Calculated properties

Task: estimate the HSE12s+SOC result for HfTi₂Si₃ [C2, #5].
Answer: calculated band gap 0.00 eV

Q: What does SG4 give for BaPb₂ [P3̄m1, #164]?
A: The calculated band gap is 0.00 eV.

Task: estimate the LC-ωPBE result for C₇H₉NO₆S [P1̄, #2].
Answer: calculated band gap 9.46 eV

Measurements on unstrained Si3N4 (γ, spinel, Fd-3m) find a band gap of 5.05 eV.
Task: estimate the hybrid DFT (HSE06) result for gamma-Si₃N₄ [Fd3̄m, #227] (under biaxial strain of +3% in the (111) plane).
Answer: calculated band gap 3.99 eV

Q: What does LAK give for La₃LuBiSb₃ [Amm2, #38]?
A: The calculated band gap is 0.00 eV.

Experimentally, unstrained PtS2 (P-3m1) has a band gap of 0.95 eV.
Q: What does hybrid DFT (HSE06) give for PtS₂ [P6₃mc, #186] (in the unit cell of PbS₂)?
A: The calculated band gap is 1.38 eV.

Task: estimate the HSE12s result for FePt₃ [I4/mmm, #139] (under biaxial strain of +0.75% in the (001) plane).
Answer: calculated band gap 0.00 eV

Task: estimate the hybrid DFT (HSE06) result for AlB₃As₄ [R3m, #160] (uniaxial strain ε = +3% along [11̄00]).
Answer: calculated band gap 0.65 eV

Task: estimate the hybrid DFT (HSE06) result for W2MoS4Se2 [P-6m2].
Answer: calculated band gap 1.54 eV

Task: estimate the DFT (r2SCAN) result for SnPb₅S₃TeSe₂ [Cm, #8].
Answer: calculated band gap 0.67 eV

Task: estimate the hybrid DFT (HSE06) result for Fe₅Tl [P4/mmm, #123].
Answer: calculated band gap 0.00 eV

Q: What does DD-r2SCANH give for C₁₀H₁₆N₂O₃Te₄ [C2/c, #15]?
A: The calculated band gap is 3.38 eV.

Q: What does r2SCAN+rVV10 give for Ir₂P₃N [P2₁, #4]?
A: The calculated band gap is 0.50 eV.

Task: estimate the DFT-LDA result for CdHg₄Se₃Te₂ [Cm, #8].
Answer: calculated band gap 0.00 eV

Q: What does M11 give for KAlSTe [I212121] (on the lattice of AgAlSTe)?
A: The calculated band gap is 7.59 eV.

Q: What does optB86b-vdW give for CrRh4NiZn2 [P4/mmm]?
A: The calculated band gap is 0.00 eV.

Q: What does BEEF-vdW give for PdAu4 [Immm]?
A: The calculated band gap is 0.00 eV.

Experimentally, unstrained C (phase not stated) has a band gap of 5.2 eV.
Task: estimate the non-SCC DFTB+LJ (tight binding) result for rhombohedral graphite (C) (+1% [112̄0] uniaxial strain, lateral dimensions fixed).
Answer: calculated band gap 0.00 eV

Task: estimate the hybrid DFT (HSE06) result for h-TiAl₂.
Answer: calculated band gap 0.00 eV

Task: estimate the DFT (r2SCAN) result for Hf₂InTe₄ [P2/m, #10] (uniaxial strain ε = +3% along [010]).
Answer: calculated band gap 0.00 eV

Task: estimate the hybrid DFT (HSE06) result for FePd₅Sb [P4/mmm, #123].
Answer: calculated band gap 0.00 eV

Task: estimate the MN12-SX result for Pb₆S₂SeTe₃ [C2/m, #12] (under biaxial strain of -0.75% in the (001) plane).
Answer: calculated band gap 1.22 eV

In the lab, unstrained InSb (cubic, F-43m) shows a band gap of 0.18 eV (300 K).
Task: estimate the hybrid DFT (HSE06) result for wurtzite InSb (+1.12% shear, axes [112̄0] and [0001]).
Answer: calculated band gap 0.33 eV

Task: estimate the HSE06+D3(BJ) result for cubic CsPbCl₃ [Pm3̄m, #221].
Answer: calculated band gap 2.80 eV